Computed values

## AlN (aluminum nitride), defect pair of substitutional Zn on the Al site and substitutional Zn on the Al site (Zn_Al–Zn_Al), charge -1, spin 1/2, about Cs symmetry, nucleus: Zn with 4 N at 1.97 to 2.10 Å, part of the defect, 2.1 Å from the atom with the most spin
DFT-HSE06 results
remark: the isotropic part lacks core polarization
smallest-magnitude principal value of the ⁶⁷Zn hyperfine tensor: -24.0 MHz
⁶⁷Zn principal hyperfine coupling constant (intermediate in magnitude): -45.3 MHz
zinc-67 hyperfine interaction along the principal axis of strongest coupling: -48.0 MHz

## monoclinic gallia, defect pair of substitutional F on the O site and substitutional Zn on the Ga site (F_O–Zn_Ga), charge +1, spin 1/2, on the Ga site with 4 O at a mean 1.84 Å and the O site with 3 Ga at a mean 1.91 Å, about C1 symmetry, nucleus: Zn with 3 O at 1.86 to 1.96 Å and 1 F at 2.02 Å, part of the defect, 1.96 Å from the atom with the most spin
DFT-HSE06 results
remark: the isotropic part lacks core polarization
smallest-magnitude principal value of the ⁶⁷Zn hyperfine tensor: -10.3 MHz
⁶⁷Zn principal hyperfine coupling constant (intermediate in magnitude): -10.8 MHz
zinc-67 hyperfine interaction along the principal axis of strongest coupling: -13.6 MHz

## ZnO (zinc(II) oxide), substitutional Mn on the Zn site (Mn_Zn), charge 0, spin 5/2, about C3v symmetry, nucleus: Zn with 4 O at 1.97 to 1.98 Å, 3.22 Å from the atom with the most spin, mean of 3 alike
DFT-HSE06 results
remark: the isotropic part lacks core polarization
smallest-magnitude principal value of the ⁶⁷Zn hyperfine tensor: 0.22 MHz
⁶⁷Zn principal hyperfine coupling constant (intermediate in magnitude): 0.36 MHz
zinc-67 hyperfine interaction along the principal axis of strongest coupling: 0.68 MHz

## 3C-silicon carbide (space group F4̄3m), substitutional Zn on the Si site (Zn_Si), 3C polytype, charge +1, spin 3/2, about Td symmetry, nucleus: Zn with 4 C at 2.07 Å, part of the defect, 2.07 Å from the atom with the most spin
DFT-HSE06 results
remark: the isotropic part lacks core polarization
smallest-magnitude principal value of the ⁶⁷Zn hyperfine tensor: -50.8 MHz
⁶⁷Zn principal hyperfine coupling constant (intermediate in magnitude): -50.8 MHz
zinc-67 hyperfine interaction along the principal axis of strongest coupling: -50.8 MHz